Calculated properties

## pristine copper (100) substrate, surface Cu atom (bonded to H and 8 Cu, and to Si of the adsorbate; 0.1 Å above the adsorbate-free surface's top heavy atom; Cu-Cu 2.45 to 2.68 Å, Cu-adsorbate Si 2.41 Å) beside reacted SiH4 (split into SiH2 (on Cu) and 2 × H (on Cu)), adsorbed at an areal density of 0.99/nm²
RPBE ΔSCF on r²SCAN+rVV10 geometries results
remark: its lab check passed, but had no case like this; other products may be lower
Cu 2p3/2 core-level binding energy relative to EF (calibrated against one experimental peak): 932.94 eV
ΔBE(Cu 2p3/2) vs. the substrate peak: 0.13 eV

## bare Cu₂O (111) substrate, surface Cu atom (bonded to O; 2.8 Å below the adsorbate-free surface's top heavy atom) beside the adsorbed product of the step HfCl4 → HfCl3* + Cl*, adsorbed at an areal density of 0.81/nm²
HSE06 ΔSCF on r²SCAN+rVV10 geometries results
remark: its lab check passed, but had no case like this; another termination may be more stable; the surface is metastable, as it has a lower form; its calibration, in a metal, may not carry over; the product may have lower forms; less sure, as electrons probably drifted into a level that the hole pulls down; less sure for a transition metal in a compound
EB(Cu 2p3/2) (adsorbate-free surface E_vac = 0, calibrated to one experimental line): 937.71 eV